- Pr3Ni4As4 (Immm): r2SCAN volume 18.4 Å^3/atom